At the rev-vdW-DF2 level, ScBa2Cu3O7 in No. 47 (under 8 GPa pressure) shows a DOS within ~0.4 eV of E_F of 0.226 states/eV per atom.
According to WC, FeWN2 in No. 187 has a DOS within ~0.4 eV of E_F of 0.534 states/eV per atom and a max. atomic spin moment m_s of 2.698 μ_B.
According to DFT (PBEsol), Ti2Nb3VN6 in No. 156 (+3% (0001) biaxial strain, out-of-plane dimension fixed) has a DOS within ~0.4 eV of E_F of 0.567 states/eV per atom, an E_strain of 35.63 meV per atom and an average of the two in-plane principal stresses (tension taken as positive) of 18.46 GPa.
According to DFT (PBEsol), ThB12 in No. 225 (under 2.5 GPa pressure) has a DOS within ~0.4 eV of E_F of 0.128 states/eV per atom.